Task: estimate the PBEsol result for Li2PbSnCl6 (R3).
Answer: elastic stiffness coefficient c$_{13}$ 11.45 GPa, elastic stiffness coefficient c$_{33}$ 25.60 GPa, elastic stiffness coefficient c$_{44}$ 9.60 GPa, Poisson's ratio (Hill) 0.314, longitudinal sound speed in the polycrystalline material 2.850 km/s and polycrystalline shear wave velocity 1.484 km/s

Q: What does PBEsol give for CsLiTe (cesium lithium telluride) (P4/nmm, no. 129)?
A: The elastic stiffness coefficient c$_{13}$ is 11.51 GPa, the elastic stiffness coefficient c$_{33}$ is 26.80 GPa, the elastic stiffness coefficient c$_{44}$ is 6.68 GPa, the Poisson's ratio (Hill) is 0.263, the longitudinal sound speed in the polycrystalline material is 2.632 km/s and the polycrystalline shear wave velocity is 1.492 km/s.

Task: estimate the PBEsol result for the Y-Ag-Au compound YAgAu$_2$ (P4/mmm, no. 123).
Answer: elastic stiffness coefficient c$_{13}$ 96.52 GPa, elastic stiffness coefficient c$_{33}$ 133.0 GPa, elastic stiffness coefficient c$_{44}$ 26.08 GPa, Poisson's ratio (Hill) 0.402, longitudinal sound speed in the polycrystalline material 3.308 km/s and polycrystalline shear wave velocity 1.341 km/s

Q: What does PBEsol give for SrHN (I4mm)?
A: The elastic stiffness coefficient c$_{13}$ is 25.26 GPa, the elastic stiffness coefficient c$_{33}$ is 134.9 GPa, the elastic stiffness coefficient c$_{44}$ is 8.11 GPa and the Poisson's ratio (Hill) is 0.323.